When the Pt2AuAg3 (0001) surface in P-3m1 (thickness t = 7.1 Å) is calculated with GAM, the D(E) averaged from about 0.2 eV below to about 0.2 eV above EF is 0.425 states/eV per atom.